Calculated properties

| formula | case | theory | remark | ¹⁷O quadrupole coupling constant (C_Q) [MHz] |
|---|---|---|---|---|
| a-InGaZnO4 model prepared by cooling at 270 K/ps | O atom (bonded to 3 In and 1 Zn at 1.98 to 2.41 Å), defect-free quenched configuration #6 | r²SCAN with semicore states | such values missed their lab check; a learned potential made the glass | -2.40 |